{"compound": "amorphous HfOF2", "system": "ligand transfer F* + AlCl(CH3)2 → Cl* + AlF(CH3)2, which hands Cl to a top Hf atom (originally bonded to 6 F), 1.39 nm² cell", "method": "r2SCAN+rVV10", "remark": "one site of one small amorphous model", "new chlorine–hafnium bond length in the product [angstrom]": 2.30}
{"compound": "diffusion of the pair of substitutional Mg and a vacancy on Al sites along the coincidence interface of Al3Sc(111) with O-terminated α-quartz SiO2(0001)", "system": "matched at 3:4 surface cells, rotated by 30°, SiO2 strained by 1.7% and 1.7%", "method": "RPBE", "remark": "the same calculation in r2SCAN missed its lab check; an idealized interface; a lower structure may exist", "diffusion barrier along [10-1] [eV]": 2.63, "diffusion barrier along [-12-1] [eV]": 2.63, "excess migration barrier over bulk for the easiest direction [eV]": 1.69, "migration barrier in the easiest direction minus the bulk's, plus the segregation energy [eV]": -1.18}
{"compound": "θ-Al2O3", "system": "Hf dopant on an Al site, charge 0, spin 1/2, on the Al site with 6 O at a mean 1.93 Å, about Cs symmetry, nucleus: Al with 4 O at 1.76 to 1.79 Å, 3.0 Å from the atom with the most spin, mean of 2 alike", "method": "r2SCAN on HSE06 geometries", "remark": "the isotropic part lacks core polarization", "isotropic hyperfine parameter a for ²⁷Al [MHz]": 15.2, "²⁷Al dipolar hyperfine coupling b (A∥ = a_iso + 2b) [MHz]": 5.60}
{"compound": "CH3-terminated amorphous SiO2 (4.1 Si-CH3 nm⁻²)", "system": "C atom (in a molecule with no bond to the surface; bonded to H and 2 C; one of 5 alike) of intact adsorbed aniline, coverage 0.69 per nm²", "method": "PBEsol ΔSCF on r2SCAN+rVV10 geometries", "remark": "not checked against measurements; one small patch, and a learned potential made the glass", "ΔEB C 1s vs. gas-phase aniline C bonded to H and 2 C, mean over 5 such atoms [eV]": -1.24}
{"compound": "N vacancy close to the GaN(0001)/Al2SiO5 interface", "system": "3.5 Å into the GaN from interface 2, the N face, (000-1), of GaN against Al2SiO5, at a site bonded to 4 Ga", "method": "HSE06", "remark": "one site in one model; not converged with the cell's size; an unsure charge correction; this method missed its lab check", "effective correlation energy U for defect charge q = +2 [eV]": -0.29, "effective correlation energy U for defect charge q = +1 [eV]": 2.28}
{"compound": "gas-phase ligand exchange between Mo(CH3)3F3 and Al(CH3)3 to form Mo(CH3)4F2 and Al(CH3)2F", "method": "r2SCAN-D4//ωB97X-D3(BJ)", "remark": "not checked against measurements", "enthalpy change from reactants to products at 298 K [kJ/mol]": -65.3}
{"compound": "substitutional Cl on an Si site at the coincidence interface between tetragonal MoSi2(110) and TiN(001)", "system": "substituting for Si 1.4 Å from the interface plane, one solute atom per 1.06 nm², matched at 6:12 surface cells, rotated by 1.7°, TiN strained by 2.7% and -3.8%", "method": "r2SCAN", "remark": "not checked against measurements; an idealized interface, with no sites tried inside the TiN", "bulk-to-segregation-site energy difference for the solute, substitutional in bulk MoSi2 as reference (negative = exothermic segregation) [eV]": -2.75}
{"compound": "reaction Al(CH3CH(CH2)CH3)2(iPr-amd)* → Al(CH3CH(CH2)CH3)(iPr-amd)* + CH3CH(CH2)CH3* on Al/Cu-terminated η2-CuAl(001) (axes b < c < a)", "system": "iPr-amd: N,N'-diisopropylacetamidinate", "method": "harmonic transition-state theory on r2SCAN+rVV10//rev-vdW-DF2", "remark": "the same calculation in rev-vdW-DF2 missed its lab check on barriers", "decadic logarithm of the forward rate coefficient in s⁻¹ at 200 °C": 11.8, "decadic logarithm of the forward rate coefficient in s⁻¹ at 300 °C": 12.2, "decadic logarithm of the forward rate coefficient in s⁻¹ at 400 °C": 12.4, "lg(k_rev/s⁻¹) at 300 °C, site-normalised, unit coverages": 1.6, "reactive sticking coefficient at 300 °C (log10)": 0.0}
{"compound": "TaAl3", "space_group": "I4/mmm", "system": "D022 structure, under a constant hydrostatic pressure of 4 GPa, in tension along [100], other stresses relaxed, stress and strain counted from the hydrostatic state", "method": "RPBE", "remark": "not checked against measurements; in r2SCAN an instability sets in before the peak", "ideal tensile strength (ITS, first local maximum in true stress) [GPa]": 20.9, "engineering tensile strain at peak stress [%]": 13.8}
{"compound": "amorphous In-Ga-O with In:Ga = 1:2", "system": "Ga atom (bonded to 4 O at 1.78 to 1.97 Å), defect-free, quenched sample 8", "method": "r2SCAN with semicore states", "remark": "such values missed their lab check; a learned potential made the glass", "⁷¹Ga quadrupolar coupling constant C_Q [MHz]": -32.0}
{"compound": "bixbyite In2O3", "space_group": "Ia-3", "system": "complex of a Ga dopant on an In site and a Mo dopant on an In site, in its lowest form at each charge", "method": "HSE06", "remark": "the supercell may bias an open shell's anisotropy; a charge isn't stable at this strain; not checked against measurements", "formation energy relative to the unstrained crystal at +2% biaxial strain in the (001) plane, most stable orientation, defect charge +1, Fermi energy at the valence band edge [meV]": 259}
{"compound": "wurtzite AlN", "space_group": "P6_3mc", "system": "complex of a Mg dopant on an Al site and a Si dopant on an Al site, charge +1, spin 1/2, about C1 symmetry, nucleus: N with 3 Al at 1.90 to 1.91 Å and 1 Mg at 2.24 Å, with the most spin", "method": "HSE06", "a_iso(¹⁴N) [MHz]": 16.7, "axial part b of the ¹⁴N hyperfine interaction (A∥ = a_iso + 2b) [MHz]": 31.1, "quadrupolar coupling constant CQ for nitrogen-14 [MHz]": 5.18, "quadrupolar asymmetry parameter ηQ": 0.01, "Voronoi spin population of the atom [electrons]": 0.658, "Ns↑ − Ns↓ in the atom's PAW sphere [electrons]": 0.015}
{"compound": "an α-In2Se3-type monolayer of Al2SeTe2 (Se-Al-Te-Al-Te from the bottom)", "system": "the polar form is the one with its fourfold metal below, in a form with sixfold metals and the middle anion off-centre, on the polar form's lattice", "method": "LDA", "remark": "not checked against measurements; rough, as the gap is nearly or fully closed; the gap closes away from the polar form, so it's sensitive to the k-mesh", "total energy minus that of the polar structure [meV per 5-atom cell]": -5.02}
{"compound": "Ge vacancy near the interface of pseudomorphic Si on Si0.75Ge0.25(001)", "system": "2.1 Å into the Si0.75Ge0.25 from interface 1, at a site bonded to 4 Si", "method": "r2SCAN", "remark": "one site in one model; a nearby site is lower; a lower state of another sort isn't counted; the same calculation in HSE06 missed its lab check", "thermodynamic charge-state transition energy (0/-1) from the valence band top of Si0.75Ge0.25 [eV]": 0.30, "thermodynamic charge-state transition energy (-1/-2) from the valence band top of Si0.75Ge0.25 [eV]": 0.43}
{"compound": "interfacial B interstitial in the coincidence cell of tetragonal MoSi2(110) on Ta-terminated WC-type TaN(0001)", "system": "one solute atom per 0.71 nm², matched at 4:9 surface cells, rotated by 0.1°, TaN strained by 2.8% and 2.5%", "method": "PBEsol", "remark": "not checked against measurements; an idealized interface, with no sites tried inside the TaN", "segregation energy for the energetically preferred site, interstitial solute in bulk MoSi2 as reference (negative = stable segregation) [eV]": -1.80}
{"compound": "splitting of Co(CO)2(NO)* into Co(CO)2* + NO* on the mixed cobalt/silicon-terminated CoSi2(110) surface", "method": "rev-vdW-DF2", "remark": "this method missed its lab check", "barrier height from the adsorbed reactant to the transition state [eV]": 0.59}